| formula | space group | case | functional | remark | result | experiment |
|---|---|---|---|---|---|---|
| AgHg2GaS4 | I-42m | - | the study of doping limits (r2SCAN+rVV10, against HSE06's band edges) | - | n-type doping limit below the conduction-band bottom -0.11 eV; p-type doping limit above the valence-band top 0.56 eV | - |
| La8GaAl7O24 | Pm-3m | (110) surface | r2SCAN | - | semilocal electron affinity 2.30 eV; semilocal ionisation energy 6.32 eV | - |
| Sr2CdZnS4 | I-42m | - | r2SCAN | - | depth of the self-trapped hole's level 1.14 eV; hole self-trapping energy 0.29 eV | - |
| PdGa3(NO2)4(NO3)16 | C2 | - | HSE06 | - | theoretical band gap 2.63 eV | - |
| YPd2In | Fm-3m | - | r2SCAN | - | density 8.99 g/cm³; energy above competing phases 10 meV/atom; cohesive energy 4.55 eV/atom; states at Fermi level 0.48 per eV per atom | - |
| Li6Mn15O32 | C2/m | - | r2SCAN+U | - | bulk modulus 120 GPa | - |
| Ca4ZnO5 | R-3m | - | r2SCAN+rVV10 | - | density 3.99 g/cm³; energy above competing phases 48 meV/atom; cohesive energy 5.39 eV/atom | - |
| PaB12 | Fm-3m | - | r2SCAN+rVV10 | - | formation energy -0.31 eV per atom | - |
| Cs2NaAlP2 | Ibam | - | r2SCAN+rVV10 | - | magnetic moment 0.00 μB per atom | - |
| Ba7YbO2(O2)7 | Cm | - | PBE0 | the magnetic order is undecided | magnetic moment 0.08 μB per atom | - |
| tetraphosphorus tetrasulfide | P21/c | - | r2SCAN+rVV10 | - | shear modulus 8 GPa; Young's modulus 20 GPa | - |
| Ba3Sc2F12 | P4/mbm | - | HSE06 | - | theoretical band gap 8.61 eV | - |
| lanthanum metaphosphate | C2221 | - | HSE06 | - | least vertical distance from the electrons' band to the next, near its edge, in HSE06, up to 5 eV 0.33 eV | - |
| β-Al2TiO5 | Cmcm | (011) surface | the study of adsorption in HSE06+D4 (starting from r2SCAN's structures) | - | adsorption energy of CO by HSE06+D4 -0.47 eV | - |
| magnesium tin nitride | I41/amd | - | the study of doping limits (r2SCAN, against HSE06's band edges) | - | p-type doping limit above the valence-band top 1.05 eV; n-type doping limit below the conduction-band bottom 1.18 eV; higher doping limit 1.18 eV | - |
| TiGe | P213 | (201) surface | r2SCAN | - | surface energy 1.15 J/m² | - |
| TaFeB3 | Cmcm | (131) surface | PET-MAD, on structures that it relaxed and DFT didn't | on (131), O next to Ta, H to B, Fe and Ta | barrier to splitting adsorbed H2O by a learned potential, which relaxed the structures 0.67 eV; transition-state energy for splitting H2O by a learned potential, which relaxed the structures -0.259 eV | - |
| ZrRu3C(100) | Pm-3m | - | r2SCAN | - | adsorption energy of whole H2 in r2SCAN -0.24 eV | - |
| LaAgTiO4 | P4/nmm | - | r2SCAN | - | theoretical band gap 1.93 eV | - |
| magnesium gallium selenide | R-3m | - | rev-vdW-DF2 | - | volume 24.6 Å³ per atom | - |
| Ca4Al2Si2O11 | C2 | - | HSE06 | - | theoretical least direct gap 6.57 eV | - |
| defect chalcopyrite cadmium gallium selenide | - | - | r2SCAN+rVV10 | - | density 5.26 g/cm³; energy above competing phases -18 meV/atom; cohesive energy 3.32 eV/atom | density 5.32 g/cm³ (defect chalcopyrite) |
| Ge3Se4 | P212121 | - | HSE06 | - | theoretical band gap 1.83 eV | - |
| titanium nitride fluoride | Pmmn | temperature: 300, carriers: electrons, doping: 19 | phonons at Γ and the response to a field (r2SCAN+rVV10) | - | static permittivity, as AMSET was given it 118.7; polar phonon's effective energy 79 meV | - |